Task: estimate the PBEsol result for TiMoN2 in C2/m.
Answer: enthalpy of formation -1.17 eV per atom

Q: What does MACE-MPA-0 (machine-learned potential) give for Sc4InN5 in I4/m?
A: The enthalpy of formation is -1.51 eV per atom.

Q: What does r2SCAN give for NiAs-type VS in P63/mmc?
A: The enthalpy of formation is -1.01 eV per atom.
In the lab, it shows a formation enthalpy of -188 kJ/mol (B8, 298 K).

Q: What does PET-OMat-S (machine-learned potential) give for PdCo3 in Fm-3m?
A: The enthalpy of formation is 0.18 eV per atom.

Task: estimate the optB86b-vdW result for Pt2Ni2GeSi3 in P4mm (remark: doubtful: it includes the strain energy of another functional's geometry).
Answer: enthalpy of formation -0.39 eV per atom

Q: What does LDA give for Ni6TaGeSi in P-6 (remark: doubtful: it includes the strain energy of another functional's geometry)?
A: The enthalpy of formation is -0.30 eV per atom.

Task: estimate the optB88-vdW result for an atomically thin sheet of BiSbSeTe2.
Answer: enthalpy of formation -0.18 eV per atom

Q: What does PBE give for CaBaTi2O6 in P4/mmm?
A: The enthalpy of formation is -3.08 eV per atom.

Q: What does LDA give for Ga5P3As2 in R3m (remark: doubtful: it includes the strain energy of another functional's geometry)?
A: The enthalpy of formation is -0.34 eV per atom.

Task: estimate the LDA result for ZrTi3Si4 in Pm (remark: doubtful: it includes the strain energy of another functional's geometry).
Answer: enthalpy of formation -0.86 eV per atom

Q: What does rev-vdW-DF2 give for Sn2TeSe in P4/mmm?
A: The enthalpy of formation is -0.36 eV per atom.

Task: estimate the PBEsol result for ZrTiSn2S8 in P2/m (remark: doubtful: it includes the strain energy of another functional's geometry).
Answer: enthalpy of formation -0.89 eV per atom

Task: estimate the r2SCAN+D4 result for In3SbTe6 in R3m (remark: doubtful: it includes the strain energy of another functional's geometry).
Answer: enthalpy of formation -0.30 eV per atom

Task: estimate the LDA result for ZnGeSe2 in R-3m.
Answer: enthalpy of formation -0.31 eV per atom

Task: estimate the r2SCAN result for MoNiGe4 in R-3m.
Answer: enthalpy of formation 0.11 eV per atom

Q: What does MACE-MPA-0 (machine-learned potential) give for Pd2GeSi in Pmn21?
A: The enthalpy of formation is -0.50 eV per atom.

Q: What does PBEsol give for MgZn3O4 in I-42m?
A: The enthalpy of formation is -1.79 eV per atom.

Q: What does LDA give for Ba2ZrTiO6 in Fm-3m?
A: The enthalpy of formation is -3.62 eV per atom.

Q: What does MACE-MPA-0 (machine-learned potential) give for CoNi2Pd in Cmmm?
A: The enthalpy of formation is 0.07 eV per atom.

Q: What does PBE give for Re2S3Te in P3m1 (remark: doubtful: it includes the strain energy of another functional's geometry)?
A: The enthalpy of formation is -0.14 eV per atom.

Task: estimate the PBEsol result for K2ClI in R-3m.
Answer: enthalpy of formation -1.84 eV per atom

Task: estimate the LDA result for Th2BiO2I in P4mm.
Answer: enthalpy of formation -2.65 eV per atom

Task: estimate the PBE result for AgNbO3 in R-3 (remark: doubtful: it includes the strain energy of another functional's geometry).
Answer: enthalpy of formation -1.90 eV per atom

Q: What does PBE give for Bi2AlFeO6 in R3?
A: The enthalpy of formation is -1.63 eV per atom.